First-principles data

- gaseous Sb(NH2)2⁻, singlet, anion of: diamidoantimony: ωB97X-D3(BJ) central atom–ligand distance d(Sb–N) 2.106 Å, angle between two Sb–N bonds 100 deg
- gaseous Sb(NH2)⁻, doublet, anion of: amidoantimony: ωB97X-D3(BJ) R_Sb–N 2.097 Å
- gaseous Sb(NMe2)⁺, doublet, cation of: (dimethylamido)antimony: ωB97X-D3(BJ) R_Sb–N 1.919 Å